Computed values

## hydrogen interstitial (H_i) in amorphous In-Si oxide with In:Si = 5:1, 155-atom model no. 2, E_F = E_CBM, chemical potential from ½H2
HISS results
remark: a learned potential made the glass; not checked against measurements
formation energy E^f[X^q] of the lowest-energy site, q = +1: -1.30 eV
formation energy at the energetically preferred site for net charge -1, taking only the hydride form for the -1 state: 0.11 eV

## interstitial H in amorphous In-W oxide (In:W = 5:1), 165-atom sample no. 5, Fermi level at the conduction band minimum, against ½H2
r²SCAN results
remark: a learned potential made the glass; not checked against measurements
formation energy E^f[X^q] of the lowest-energy site, q = +1: -0.84 eV
formation energy at the energetically preferred site for net charge -1, taking only the hydride form for the -1 state: 0.56 eV
formation energy E_f at the most favorable site for OH with two neighboring trapped electrons at charge -1: 0.14 eV